First-principles data

SrLaCoFeO6 (Cm) by r2SCAN+U -> spin splitting between the valence band edges 0.56 eV, spin splitting between the conduction band edges 0.74 eV
monoclinic CrNpCl6 (C2/m) by r2SCAN+U+rVV10 -> spin splitting between the valence band edges 2.21 eV, spin splitting between the conduction band edges 1.83 eV
rhombohedral GaVMo3S8 (R3m) by r²SCAN -> spin splitting between the valence band edges 0.40 eV, spin splitting between the conduction band edges 0.62 eV
triclinic Pb4Cu(SO4)2(OH)6 (P-1) by r2SCAN+U -> spin splitting between the valence band edges 0.11 eV, spin splitting between the conduction band edges 1.50 eV
trigonal CdNpTiO6 (P-31c) by r2SCAN+U -> spin splitting between the valence band edges 0.10 eV, spin splitting between the conduction band edges 0.15 eV
hexagonal BaSrCo2O6 (P-6m2) by r2SCAN+U -> spin splitting between the valence band edges 0.25 eV, spin splitting between the conduction band edges 0.29 eV
trigonal KNaNpBr6 (P-31c) by r2SCAN+U -> spin splitting between the valence band edges 0.26 eV, spin splitting between the conduction band edges 0.81 eV
orthorhombic RaLaZnAmO5 (Fmmm) by r²SCAN -> spin splitting between the valence band edges 1.41 eV, spin splitting between the conduction band edges 2.05 eV
orthorhombic FeAmO3 (Pnma) by r2SCAN+U -> spin splitting between the valence band edges 1.51 eV, spin splitting between the conduction band edges 0.92 eV
tetragonal Ba3Cu3Sc4O12 (I4/mcm) by r2SCAN+U -> spin splitting between the valence band edges 0.69 eV, spin splitting between the conduction band edges 1.53 eV
orthorhombic CaPa2MoO8 (Cmmm) by r²SCAN -> spin splitting between the valence band edges 2.33 eV, spin splitting between the conduction band edges 0.69 eV
Rb2WF6 (P-3m1) by r2SCAN+U -> spin splitting between the valence band edges 3.78 eV, spin splitting between the conduction band edges 0.88 eV
monoclinic C11H13CuNO6 (P21) by r2SCAN+rVV10 -> spin splitting between the valence band edges 0.01 eV, spin splitting between the conduction band edges 2.00 eV
Li3Cr2(PO4)2F2 (P-1) by r2SCAN+U -> spin splitting between the valence band edges 3.00 eV, spin splitting between the conduction band edges 0.78 eV
Mo3O4(PO4)3 (P-1) by r2SCAN+U -> spin splitting between the valence band edges 1.34 eV, spin splitting between the conduction band edges 0.08 eV
monoclinic V2OF7 (Cm) by r2SCAN+U+rVV10 -> spin splitting between the valence band edges 2.04 eV, spin splitting between the conduction band edges 0.19 eV
Mn3VSb2(PO4)6 (R3) by r2SCAN+U -> spin splitting between the valence band edges 0.04 eV, spin splitting between the conduction band edges 0.04 eV
monoclinic C2H8CoMoN2O4 (P21/c) by r2SCAN+rVV10 -> spin splitting between the valence band edges 0.40 eV, spin splitting between the conduction band edges 0.70 eV
monoclinic Na2Ca3PaS6 (C2/m) by r²SCAN -> spin splitting between the valence band edges 2.17 eV, spin splitting between the conduction band edges 0.15 eV
triclinic C12H24Ba2Cl2N4NiO18 (P-1) by r2SCAN+U+rVV10 -> spin splitting between the valence band edges 0.48 eV, spin splitting between the conduction band edges 0.02 eV
monoclinic MnGaTeO6 (C2/c) by r2SCAN+U -> spin splitting between the valence band edges 0.36 eV, spin splitting between the conduction band edges 1.91 eV
tetragonal tungsten bronze K2CeTa5O15 by r2SCAN+U -> spin splitting between the valence band edges 1.85 eV, spin splitting between the conduction band edges 0.01 eV
monoclinic Cs2Hg2UBr6 (C2/m) by r2SCAN+rVV10 -> spin splitting between the valence band edges 0.57 eV, spin splitting between the conduction band edges 0.85 eV
monoclinic Na3Ce2USe6 (C2/m) by r2SCAN+rVV10 -> spin splitting between the valence band edges 1.97 eV, spin splitting between the conduction band edges 0.31 eV